First-principles data

| compound | symmetry | system | theory | result |
|---|---|---|---|---|
| K2SnNbO6 | Fm-3m | - | r2SCAN meta-GGA | formation energy from the elements -2.19 eV per atom |
| Sc4HfCu | P4/mmm | in the Sc4HfAg lattice | vdW-DF2 | density of states within about 0.2 eV of the Fermi energy 1.542 states/eV per atom |